Computed values

amorphous InGaZnO4 (cooled at 3 K/ps), O atom (bonded to 1 In and 2 Ga; 3.52 Å from the defect) at interstitial H (charge +1; as a hydroxyl; nearest metals Ga at 2.3 Å, In at 2.5 Å, In at 2.8 Å, In at 3.1 Å and Zn at 3.2 Å)
functional: LAK on r2SCAN geometries
remark: such values missed their lab check; a learned potential made the glass
C_Q(¹⁷O): 4.59 MHz

amorphous SnZnO_x with Sn/Zn = 1/2 (atomic ratio)
functional: hybrid DFT (HSE06)
remark: a learned potential made the glass; not checked against measurements; this method's gaps are too narrow, to judge by measurements on In-Ga-Zn oxides; larger cells give narrower gaps
calculated electronic band gap, tail states included: 2.37 eV

layered hexagonal (held flat) GaN with Mg on 4.17% of the cation sites and O on 4.17% of the anion sites, stress-free, one quasi-random Ga46Mg2N46O2 cell
functional: HSE06 on r2SCAN+rVV10 geometries
remark: this method missed its lab check
calculated bandgap (counting any defect levels): 2.73 eV

reaction AlCl(NiPr2)(g) + e⁻ → Al(NiPr2)⁺(g) + Cl⁻(g) + e⁻
functional: r2SCAN-D4//ωB97X-D3(BJ)
remark: not checked against measurements
thermochemical threshold at 0 K: 7.17 eV